Computed values

Calculations on Ni3PdRu4Si4 (No. 6) with DFT (r2SCAN) yield a DOS near E_F (about ±0.4 eV) of 0.670 states/eV per atom.